amorphous Nb2O5, reaction Nb-O + H2S → Nb-SH + H-O of one molecule with one Nb-O bond, at one 2.01 Å bond picked as typical, with the attacked Nb bonded to 5 O, and the leaving O to 2 Nb at an angle of 141° to the bond by r2SCAN+rVV10 (remark: a learned potential made the glass; other bonds change too) → zero-point contribution to the precursor-state energy (referenced to the gas-phase molecule and pristine glass) 0.11 eV
a-Y<sub>2</sub>O<sub>3</sub>, reaction Y-O + NH3 → Y-NH2 + H-O of one molecule with one Y-O bond, at one 2.16 Å bond picked as typical, with the attacked Y bonded to 6 O, and the leaving O to 4 Y at angles of 87°, 100° and 105° to the bond by r2SCAN+rVV10 (remark: a learned potential made the glass; other bonds change too; includes a lasting rearrangement of the glass) → zero-point contribution to the precursor-state energy (referenced to the gas-phase molecule and pristine glass) 0.12 eV
a-InGaZnO<sub>4</sub>, reaction In-O + NH3 → In-NH2 + H-O of one molecule with one In-O bond, at one 2.14 Å bond picked as typical, with the attacked In bonded to 6 O, and the leaving O to 1 Ga and 2 In at angles of 120° and 131° to the bond by r2SCAN+rVV10 (remark: a learned potential made the glass; other bonds change too) → zero-point contribution to the precursor-state energy (referenced to the gas-phase molecule and pristine glass) 0.17 eV, change in zero-point energy on reaction (from the free molecule and the empty glass) 0.16 eV
Si<sub>32</sub>P<sub>4</sub>O<sub>74</sub> model of phosphosilicate glass with one phosphorus atom per eight silicon atoms, reaction P=O + HCl → P(Cl)-OH of one molecule with one P=O bond, at one 1.45 Å bond picked for a low transition state and for a low product, with the attacked P bonded to 4 O, and the double bond's O to 1 P by r2SCAN+rVV10 (remark: the glass is a bond-switching model) → zero-point contribution to the precursor-state energy (referenced to the gas-phase molecule and pristine glass) 0.08 eV, change in zero-point energy on reaction (from the free molecule and the empty glass) 0.16 eV
amorphous As2Se3, reaction Se-Se + H2O → Se-OH + H-Se of one molecule with one Se-Se bond, at one 2.36 Å bond picked as typical, with the attacked Se bonded to 1 Se and 1 As, and the leaving Se to 1 Se and 1 As at an angle of 108° to the bond by r2SCAN+rVV10 (remark: a learned potential made the glass) → zero-point contribution to the precursor-state energy (referenced to the gas-phase molecule and pristine glass) 0.05 eV, change in zero-point energy on reaction (from the free molecule and the empty glass) 0.00 eV
amorphous ZnSnO3, reaction Zn-O + H2 → Zn-H + H-O of one molecule with one Zn-O bond, at one 2.07 Å bond picked for a low transition state, with the attacked Zn bonded to 4 O, and the leaving O to 3 Zn and 1 Sn at angles of 97°, 111° and 125° to the bond by r2SCAN+rVV10 (remark: a learned potential made the glass; other bonds change too; includes a lasting rearrangement of the glass) → zero-point contribution to the precursor-state energy (referenced to the gas-phase molecule and pristine glass) 0.16 eV
amorphous La2Si2O7, reaction La-O + NH3 → La-NH2 + H-O of one molecule with one La-O bond, at one 2.16 Å bond picked for a low transition state and for a low product, with the attacked La bonded to 6 O, and the leaving O to 3 La at angles of 127° and 138° to the bond by r2SCAN+rVV10 (remark: a learned potential made the glass) → zero-point contribution to the precursor-state energy (referenced to the gas-phase molecule and pristine glass) 0.11 eV
a-ZrSiO<sub>4</sub>, reaction Zr-O + NH3 → Zr-NH2 + H-O of one molecule with one Zr-O bond, at one 2.19 Å bond picked as typical, with the attacked Zr bonded to 7 O, and the leaving O to 1 Si and 2 Zr at angles of 102° and 105° to the bond by r2SCAN+rVV10 (remark: a learned potential made the glass; other bonds change too; includes a lasting rearrangement of the glass) → zero-point contribution to the precursor-state energy (referenced to the gas-phase molecule and pristine glass) 0.18 eV, change in zero-point energy on reaction (from the free molecule and the empty glass) 0.13 eV